monoclinic Ca₂Pd₃O₈ (C2/m, monoclinic) | r2SCAN | shortest Pd–O distance: 1.97 Å | shortest Ca–O distance: 2.27 Å